First-principles data

Cd2Pb4Sn6Te10SeS [P1] by PET-MAD-S 1.6 (machine-learned potential) → bulk elastic modulus 28 GPa
CdHg6SeTe4S2 [Cm] by DFT-r2SCAN → bulk elastic modulus 45 GPa
Sr4Si3GeF4 [Pm] by PET-MAD-S 1.6+D3(BJ) (machine-learned potential) → bulk elastic modulus 64 GPa
CoNi2Sn4 [R-3m] by DFT-PBEsol → bulk elastic modulus 115 GPa
K3Na3AsP2H3 [R3] by DFT-PBEsol → bulk elastic modulus 18 GPa
RbKN6 [I422] by PET-OMat-S (machine-learned potential) → bulk elastic modulus 18 GPa
Ba3RaTe4 [Pm-3m] by PET-MAD-S 1.6 (machine-learned potential) → bulk elastic modulus 28 GPa
Ga4Al2As5P [C222] by GFN1-xTB (tight binding) → bulk elastic modulus 61 GPa
V3Rh2Pt [P4/mmm] by DFT-PBEsol → bulk elastic modulus 262 GPa
RbK3Sn2I12 [P1] by MACE-MPA-0 (machine-learned potential) → bulk elastic modulus 8 GPa
Rh4Al [I4/m] by PET-MAD-S 1.6 (machine-learned potential) → bulk elastic modulus 221 GPa
Hf2ZrCoCu2Al3 [Amm2] by DFT-PBEsol → bulk elastic modulus 144 GPa
GaScO3 [R3c] by DFT-PBEsol → bulk elastic modulus 187 GPa
Ba2SrAg [Pnma] by DFT-PBEsol → bulk elastic modulus 14 GPa
Ta3GeSi5 [C2] by SevenNet-l3i5 (machine-learned potential) → bulk elastic modulus 161 GPa
BaSr2CaSb2O [I4mm] by DFT-HSE06 → bulk elastic modulus 36 GPa